| Formula | Space group | Case | Method | Remark | Result |
|---|---|---|---|---|---|
| ceria (CeO2) | Fm-3m | +1% biaxial strain in the (001) plane | PET-OMat-S+D3(BJ) (machine-learned potential) | - | E$_{strained}$ − E$_{unstrained}$ 3.110 meV/atom; avg. in-plane stress (+ = tension) 3.717 GPa |
| InAlSb$_{2}$ | Cm, monoclinic | under uniaxial strain of +2% in the [010] direction | MACE-MPA-0 (machine-learned potential) | - | E$_{strained}$ − E$_{unstrained}$ 1.205 meV/atom; axial stress under uniaxial loading (tensile positive) 0.733 GPa |
| Cd$_{8}$S$_{7}$Se | P3m1, trigonal | under uniaxial strain of +1.5% in the [1-100] direction | PBEsol+D3(BJ) | - | E$_{strained}$ − E$_{unstrained}$ 0.780 meV/atom; axial stress under uniaxial loading (tensile positive) 0.689 GPa |
| GeSi5N8 | R-3m | -1% biaxial strain in the (0001) plane | PET-OMat-S (machine-learned potential) | - | E$_{strained}$ − E$_{unstrained}$ 4.085 meV/atom; avg. in-plane stress (+ = tension) -7.698 GPa |
| FeCoNi | Amm2, orthorhombic | -3% (001) biaxial strain | MACE-MPA-0 (machine-learned potential) | - | E$_{strained}$ − E$_{unstrained}$ 21.69 meV/atom; avg. in-plane stress (+ = tension) -10.64 GPa |
| HfZr2TiO8 | I-4 | +1% biaxial strain in the (110) plane | DFT (PBE) | - | E$_{strained}$ − E$_{unstrained}$ 0.448 meV/atom; avg. in-plane stress (+ = tension) 0.683 GPa |
| GeSiO$_{4}$ | I-4, tetragonal | under biaxial strain of +2.25% in the (001) plane, other dimensions fixed | DFT-LDA | - | E$_{strained}$ − E$_{unstrained}$ 2.218 meV/atom; avg. in-plane stress (+ = tension) 1.063 GPa |
| Pb6PAs3 | R-3m | +1.5% biaxial strain in the (0001) plane, other dimensions held | rev-vdW-DF2 | - | E$_{strained}$ − E$_{unstrained}$ 3.647 meV/atom; avg. in-plane stress (+ = tension) 1.081 GPa |
| CuAlCr$_{4}$S$_{8}$ | F-43m, cubic | -1.5% (001) biaxial strain | CHGNet 0.3.0 (machine-learned potential) | - | E$_{strained}$ − E$_{unstrained}$ 1.741 meV/atom; avg. in-plane stress (+ = tension) -1.100 GPa |
| ZrTiS2Se2 | - | sheet, +0.5% uniaxial strain in its plane, at right angles to a shortest lattice vector | DFT (PBEsol) | - | E$_{strained}$ − E$_{unstrained}$ 0.189 meV/atom; uniaxial membrane stress (negative in compression) 0.358 N/m |
| Fe13Mn3 | P4/mmm | +0.75% biaxial strain in the (001) plane | MEAM (force field) | - | E$_{strained}$ − E$_{unstrained}$ 0.882 meV/atom; avg. in-plane stress (+ = tension) 1.592 GPa |
| Sr$_{2}$TiSnO$_{6}$ | I4/m, tetragonal | under biaxial strain of +1% in the (001) plane, other dimensions fixed | rigid-ion Morse (force field) | doubtful | E$_{strained}$ − E$_{unstrained}$ 2.876 meV/atom; avg. in-plane stress (+ = tension) 3.516 GPa |